Simulation summary

Calculations on a neutral Hᵢ center in InGaN₂ (P4̄m2, tetragonal) (32-atom host supercell) with GGA-PBE yield a maximum displacement of a host atom from its unrelaxed position of 0.189 Å.
Calculations on lacunar spinel GaTa₄Se₈ (001) (10.3 Å thick film) with GGA-PBEsol yield a N(E) within ~0.2 eV of E_F of 0.352 states/eV per atom.
With r²SCAN, we obtain for InAlGa₂O₆ (R3, rhombohedral) an elastic tensor component C44 of 83.55 GPa, a maximum phonon frequency at Γ (simulation cell) of 689.5 cm^-1, an energy of mixing ΔE_mix (reference states: InAl₃O₆ and InGa₃O₆, both in space group R3) of 1.772 meV/atom, a Hill-averaged Poisson ratio of 0.307, an aggregate compressional wave velocity V_P of 7.463 km/s and a transverse wave speed c_T in a polycrystalline solid of 3.941 km/s.
With B3LYP, we obtain for a neutral Si vacancy in ZnSiH6 (Imma) (32-atom cell) a theoretical max. energy gap near E_F of 2.945 eV and a theoretical HOMO-LUMO energy gap ΔE_HL of 2.945 eV.